Computed values

Cd2Cu4SiGeS8 (Pm); WC (remark: doubtful: it includes the strain energy of another functional's geometry); energy of mixing from Cu2CdSiS4 and Cu2CdGeS4 in the Pmn21 structure: 0.794 meV/atom